| compound | symmetry | theory | net magnetic moment μ [μB per atom] |
|---|---|---|---|
| Ni6WNb | #123 | r2SCAN | 0.0 |